First-principles data

Q: What does r2SCAN+rVV10 give for H-terminated Ge(100)-(2×1), one H per dimer atom, with 2.3 HF per nm² adsorbed (lateral cell area of 1.28 nm²) (remark: a rebuilt layer, which a real surface needn't reach; from a provisional projection)?
A: The mean ICOHP per F-Ge bond, added F with 1 Ge neighbors is -6.48 eV and the average F–Ge ICOBI of added F atoms coordinated to 1 Ge is 0.62.